Calculated properties

r²SCAN molecular dynamics predicts that one impact of a neutral 35 eV Ar atom on clean Si₀.₅Ge₀.₅(100)-p(2×2) surface with buckled dimers (incident along the normal, aimed at a point 0.1 Å from the highest atom, which is Ge, on a line that passes 0.09 Å from Ge at the top and 1.84 Å from Ge 1.7 Å below the top, slab at 0 K) (remark: the slab is thin for this impact; one trajectory, not a mean) has a maximum depth d_max of Ar below the topmost host atom (negative above it) of -1.19 angstrom.